We ran r2SCAN on a regular carbon-carbon bond close to the polar-face 4H-SiC/SiO₂ interface in model 4 (1.1 Å into the 4H-SiC from interface 1, the Si face, (0001), of 4H-SiC against SiO2, at a site bonded to 1 C + 3 Si) (remark: one site in one model; shallow levels aren't counted) and found that its most stable charge state from the VBM to the CBM of 4H-SiC is 0.00 e.